Simulation summary

- hexagonal Lu₃ScB₈ (P6/mmm, No. 191), +2% (112̄0) biaxial strain: GGA-PBEsol electronic density of states near the Fermi level (within about 0.4 eV) 0.298 states/eV per atom, strain energy per atom 12.26 meV/atom, ⟨σ∥⟩ (tension positive) 8.865 GPa
- monoclinic CaLi₂SiSTe₃ (Cm, No. 8): DD-PBE0 calculated lowest direct bandgap 1.937 eV
- orthorhombic Cs₂Cu₂SSe (Amm2, No. 38): MACE-MPA-0+D3(BJ) (machine-learned potential) formation energy per atom -0.72 eV atom⁻¹
- tetragonal Tl₂CaF₄ (I4/mmm, No. 139): GGA-PBEsol CBM effective mass 0.51 mₑ
- monoclinic RhCuTe₄ (P2/m, No. 10): MS-B86bl electronic density of states near the Fermi level (within about 0.2 eV) 0.331 states/eV per atom
- tetragonal Li₇O₂I₃ (I4/mmm, No. 139): LDA (remark: doubtful) optical birefringence (extraordinary minus ordinary) -0.032
- orthorhombic AuSnSb₂ (Cmmm, No. 65), under 0.5 GPa pressure: GGA-PBEsol maximum distance from Au to its first-shell neighbors 2.935 Å, ΔV/V0 -0.658 %
- monoclinic Hf₂TiNbN₄ (P2/m, No. 10): HSE03 calculated band gap 0.00 eV
- orthorhombic HfNbCN (Pmma, No. 51): r²SCAN electronic density of states near the Fermi level (within about 0.2 eV) 0.285 states/eV per atom
- tetragonal Ag₂CdPbO₄ (I4̄2m, No. 121): AM05 calculated band gap 0.00 eV
- monoclinic MgZn₂PBr₃ (Pm, No. 6), in the CdZn₂PBr₃ lattice: r²SCAN minimum optical phonon frequency ω_min at the Γ point (imaginary modes negative) 45.17 1/cm, average ε∞ 4.146, mean long-wavelength refractive index 2.036
- tetragonal Ca₃AlN₃ (P4/mmm, No. 123): SG4 volume 15.9 Å³ per atom
- Nb5Mo3 (P4/mmm), +2% biaxial strain in the (100) plane: HSE (remark: without LO-TO splitting) highest optical phonon frequency at Γ 242 1/cm
- tetragonal ordered Mo₀.₆₂₅W₀.₃₇₅ (P4/mmm, No. 123): GGA-PBEsol basal-plane resistivity due to electron-phonon scattering at room temperature 5.476 uOhm cm, c-axis resistivity due to electron-phonon scattering at room temperature 6.383 uOhm cm, electron-phonon coupling constant λ 0.337, 300 K electron mean free path 14.18 nm
- orthorhombic ZrRhPdAu (Pmmm, No. 47): HSE volume 16.2 Å³ per atom
- LaZnAl (Imm2), -1% biaxial strain in the (001) plane: r²SCAN electronic density of states near the Fermi level (within about 0.2 eV) 0.470 states/eV per atom, strain energy per atom 1.847 meV/atom, ⟨σ∥⟩ (tension positive) -1.215 GPa
- orthorhombic Mg₂ZnCd₂S₅ (Imm2, No. 44): r²SCAN average ε∞ 4.706, mean long-wavelength refractive index 2.169
- CaSb2SnO6 (R3), +2.25% shear strain between [1-100] and [0001]: GGA-PBEsol strain energy per atom 0.507 meV/atom, shear stress 0.453 GPa
- tetragonal Th₄N₄I₃Br (I4mm, No. 107): ωB97X calculated lowest direct bandgap 8.732 eV
- Zn3CoN (P4/mmm), +2% uniaxial strain along [001], other dimensions held: SevenNet-0 (machine-learned potential) minimum optical phonon frequency ω_min at the Γ point (imaginary modes negative) -53.04 1/cm
- SrB2C2 (P4/mbm): MACE-MPA-0 (machine-learned potential) volume 11.6 Å³ per atom
- cubic RhAsTe (P2₁3, No. 198): LDA minimum optical phonon frequency ω_min at the Γ point (imaginary modes negative) 101.5 1/cm, optical birefringence (extraordinary minus ordinary) 0.000
- monoclinic Mg₂Cd₃ZnO₆ (C2, No. 5): r²SCAN max. Γ phonon freq. (computed cell) 639.5 1/cm, ΔH_mix relative to Mg₅ZnO₆ (P4̄m2) and Cd₅ZnO₆ (P4̄m2) 4.350 meV/atom
- rhombohedral ordered Mg₀.₅Cd₀.₅O (R3m, No. 160): LDA (remark: doubtful) hole conductivity effective mass (directional harmonic mean) 0.580 mₑ